Simulation summary

Q: What does HSE06 hybrid DFT give for the Zr_Al-Nᵢ associate in aluminum nitride (AlN) (charge -1, spin 1/2, about C1 symmetry, nucleus: Al with 5 N at 1.93 to 2.01 Å, 3.76 Å from the atom with the most spin) (remark: this charge is never the stable one; the isotropic part lacks core polarization)?
A: The ²⁷Al Fermi contact coupling A_iso is 8.04 MHz and the ²⁷Al anisotropic hyperfine constant b (A∥ = a + 2b) is 4.70 MHz.